bare Cu(111) versus amorphous Al2O3 with 7.2 F per nm², initial uptake of tetrakis(ethylmethylamido)hafnium with no inhibitor, precursor at 10 Pa; transition-state theory on optB88-vdW//r2SCAN+rVV10 (no better than guessing on published processes) (remark: r2SCAN+rVV10 missed its lab check on sticking probabilities; first steps on ideal surfaces, not a film's selectivity; one patch of a glass that a learned potential made; the slab has a lower form; this approach missed its lab check on selectivity; uptake on Cu(111) may be too high; uptake on fluorinated Al2O3 may be too high); log10 relative uptake rate of Cu(111) with respect to the fluorinated surface of Al2O3 at 150 °C: 0.0; log10 relative uptake rate of Cu(111) with respect to the fluorinated surface of Al2O3 at 250 °C: 0.0; log10 relative uptake rate of Cu(111) with respect to the fluorinated surface of Al2O3 at 350 °C: -0.3